DFT results

crystal  system  method  remark  result
amorphous In-Zn mixed oxide with a molar In-to-Zn ratio of 1:2  O atom (bonded to 2 In and 2 Zn; 2.75 Å from the defect) at interstitial H (charge -1; as H on metal; nearest metals Zn at 1.6 Å, Zn at 1.9 Å, In at 2.2 Å, Zn at 3.0 Å and In at 3.4 Å)  HSE06 on r²SCAN geometries  such values missed their lab check; a learned potential made the glass; usually not the lowest form at this charge; the sign means little, as η is near 1  ¹⁷O NMR quadrupolar coupling parameter C_Q 1.51 MHz
amorphous In-Ga-Zn oxide (In:Ga:Zn = 1:4:1)  O atom (bonded to 2 Ga and 1 Zn; to 2 Ga and 2 Zn without the defect; 2.71 Å from the defect) at interstitial H (charge -1; as a hydroxyl; nearest metals Ga at 2.5 Å, Ga at 2.5 Å, Ga at 2.7 Å, Ga at 2.9 Å and Zn at 2.9 Å)  r²SCAN  such values missed their lab check; a learned potential made the glass; metals trap two of the electrons, and in HSE06 such forms are almost never as stable as charge +1; includes a lasting rearrangement of the glass  ¹⁷O NMR quadrupolar coupling parameter C_Q 5.71 MHz; η (EFG) 0.82
amorphous In-Ga oxide (In:Ga = 2:1)  O atom (bonded to 4 In; 3.87 Å from the defect) at an O vacancy (charge 0; the missing O was bonded to 2 In and 1 Ga; nearest metals In at 1.6 Å, Ga at 1.7 Å, In at 2.6 Å, In at 3.3 Å and In at 3.6 Å)  HSE06 on r²SCAN geometries  such values missed their lab check; a learned potential made the glass  ¹⁷O NMR quadrupolar coupling parameter C_Q -2.14 MHz
amorphous Ga-Zn mixed oxide with a molar Ga-to-Zn ratio of 5:1  O atom (bonded to 2 Ga and 2 Zn at 1.88 to 2.13 Å), defect-free, quenched sample 4  r²SCAN with semicore states  such values missed their lab check; a learned potential made the glass; the sign means little, as η is near 1  ¹⁷O NMR quadrupolar coupling parameter C_Q 2.03 MHz
amorphous In-Ga-Zn oxide (In:Ga:Zn = 1:3:6)  O atom (bonded to 2 In and 2 Zn; 3.79 Å from the defect) at an O vacancy (charge +2; the missing O was bonded to 2 Ga and 1 Zn; nearest metals Ga at 1.8 Å, Zn at 1.9 Å, Ga at 2.7 Å, In at 3.1 Å and Zn at 3.1 Å)  LAK on r²SCAN geometries  such values missed their lab check; a learned potential made the glass  ¹⁷O NMR quadrupolar coupling parameter C_Q 3.06 MHz
amorphous In-Ga oxide (In:Ga = 1:2)  O atom (bonded to 1 In and 2 Ga; 2.73 Å from the defect) at interstitial H (charge -1; as H on metal; nearest metals Ga at 1.6 Å, In at 2.1 Å, Ga at 2.8 Å, Ga at 2.8 Å and Ga at 2.8 Å)  LAK on r²SCAN geometries  such values missed their lab check; a learned potential made the glass; usually not the lowest form at this charge  ¹⁷O NMR quadrupolar coupling parameter C_Q 2.87 MHz
amorphous Ga-Zn oxide (Ga:Zn = 1:5)  O atom (bonded to 1 Ga and 2 Zn at 1.81 to 1.92 Å), defect-free, quenched sample 4  r²SCAN with semicore states  such values missed their lab check; a learned potential made the glass  ¹⁷O NMR quadrupolar coupling parameter C_Q -4.41 MHz
amorphous Ga-Zn mixed oxide with a molar Ga-to-Zn ratio of 1:1  O atom (bonded to 2 Ga and 1 Zn; 3.09 Å from the defect) at interstitial H (charge +1; as a hydroxyl; nearest metals Ga at 2.3 Å, Ga at 2.3 Å, Zn at 2.4 Å, Ga at 2.7 Å and Zn at 3.0 Å)  HSE06 on r²SCAN geometries  such values missed their lab check; a learned potential made the glass; includes a lasting rearrangement of the glass  ¹⁷O NMR quadrupolar coupling parameter C_Q 5.78 MHz
amorphous In-Zn mixed oxide with a molar In-to-Zn ratio of 2:1  O atom (bonded to 4 In at 2.08 to 2.40 Å), defect-free, quenched sample 3  r²SCAN with semicore states  such values missed their lab check; a learned potential made the glass  ¹⁷O NMR quadrupolar coupling parameter C_Q 2.10 MHz
amorphous Ga-Zn mixed oxide with a molar Ga-to-Zn ratio of 2:1  O atom (bonded to 2 Ga and 1 Zn; 3.71 Å from the defect) at interstitial H (charge +1; as a hydroxyl; nearest metals Ga at 2.4 Å, Zn at 2.5 Å, Zn at 2.6 Å, Ga at 2.8 Å and Ga at 3.1 Å)  HSE06 on r²SCAN geometries  such values missed their lab check; a learned potential made the glass  ¹⁷O NMR quadrupolar coupling parameter C_Q 5.59 MHz
amorphous In-Ga-Zn oxide (In:Ga:Zn = 1:2:1)  O atom (bonded to 2 Ga and 1 Zn; 3.83 Å from the defect) at interstitial H (charge +1; as a hydroxyl; nearest metals Ga at 2.5 Å, In at 2.7 Å, In at 3.0 Å, Zn at 3.0 Å and Ga at 3.1 Å)  r²SCAN  such values missed their lab check; a learned potential made the glass  ¹⁷O NMR quadrupolar coupling parameter C_Q 5.75 MHz; η (EFG) 0.15
amorphous In-Ga-Zn oxide (In:Ga:Zn = 1:3:2)  O atom (bonded to 1 In, 2 Ga and 1 Zn; 3.66 Å from the defect) at interstitial H (charge -1; as H on metal; nearest metals Zn at 1.8 Å, In at 2.0 Å, Zn at 2.6 Å, Ga at 2.8 Å and Ga at 2.9 Å)  r²SCAN  such values missed their lab check; a learned potential made the glass; usually not the lowest form at this charge  ¹⁷O NMR quadrupolar coupling parameter C_Q -2.15 MHz; η (EFG) 0.54